First-principles data

r²SCAN, for the best-conducting or the mean polarisation gives Ti5NbC6 in C2/m, no. 12 (remark: above a zero of ε1 at 1.02 eV that is too damped to count) an Epl of the lowest plasmon mode (best-conducting or average polarization) of 12.34 eV. AMSET without the carriers' screening of phonons (r²SCAN's bands fitted to HSE06's, with spin-orbit coupling) predicts that CuGaSi2As4 in I-42m, no. 121 (temperature: 600, bands: hse06, carriers: holes, doping: 19) has a thermoelectric power from AMSET for 10¹⁹ holes/cm³ at 600 K of 356 μV/K, a p-type PF_max (AMSET, 600 K) of 62.9 μW/(cm K²), a doping-optimised p-type AMSET power factor along the most favourable axis at 600 K of 65.4 μW/(cm K²), a ratio of the maximum p-type power factor along the best axis to the worst-axis power factor at the same carrier concentration (AMSET, 600 K) of 1.1 and a dimensionless figure of merit at 600 K, optimized over hole concentration, for an assumed phonon thermal conductivity of 1.57.